First-principles data

Calculations on Y$_{3}$CS$_{2}$ (space group Immm) with DFT (r2SCAN) yield an average Y Bader charge of 1.82 e, an average C Bader charge of -2.33 e and an average S Bader charge of -1.56 e.

With r2SCAN+rVV10, we obtain for Y6Si2TeSe3 (space group C2/m) an average Y Bader charge of 1.72 e, an average Si Bader charge of -2.16 e, an average Te Bader charge of -1.44 e and an average Se Bader charge of -1.53 e.

Calculations on LaAl$_{3}$O$_{6}$ (space group C2/c) with DFT (r2SCAN) yield an average La Bader charge of 2.22 e, an average Al Bader charge of 2.56 e and an average O Bader charge of -1.65 e.

With DFT (r2SCAN), we obtain for Ca2Pd6Sb (space group C2/m) an average Ca Bader charge of 1.42 e, an average Pd Bader charge of -0.52 e and an average Sb Bader charge of 0.31 e.

Calculations on CaGe$_{2}$VO$_{7}$ (space group C2) with r2SCAN+U yield an average Ca Bader charge of 1.63 e, an average Ge Bader charge of 2.49 e, an average V Bader charge of 2.29 e and an average O Bader charge of -1.27 e.

With DFT (r2SCAN), we obtain for Sc4AuAsSe2 (space group P2/m) an average Sc Bader charge of 1.64 e, an average Au Bader charge of -1.82 e, an average As Bader charge of -1.80 e and an average Se Bader charge of -1.47 e.

With r2SCAN+rVV10, we obtain for KSrAs (space group Pnma) an average K Bader charge of 0.72 e, an average Sr Bader charge of 1.36 e and an average As Bader charge of -2.08 e.

With DFT (r2SCAN), we obtain for Ba$_{4}$Pd$_{3}$Au (space group Pmm2) an average Ba Bader charge of 1.17 e, an average Pd Bader charge of -1.18 e and an average Au Bader charge of -1.15 e.